{"formula": "ordered GaTe₀.₅S₀.₅", "sg": "P2/m, No. 10", "xc": "HSE06+D3", "mean S–neighbor distance (3 nearest neighbors) [Å]": 2.367}